Computed values

GaN, Fe-Li pair (Fe_Ga–Li_Ga), charge +1, spin 3, about Cs symmetry, nucleus: Ga with 4 N at 1.93 to 1.95 Å, 4.54 Å from the atom with the most spin, mean of 2 alike by DD-PBE0 on HSE06 geometries (remark: may be spin-contaminated; the isotropic part lacks core polarization) → isotropic hyperfine parameter a(⁶⁹Ga) -16.6 MHz, anisotropic part (A∥ − a_iso)/2 of the ⁶⁹Ga hyperfine interaction 0.34 MHz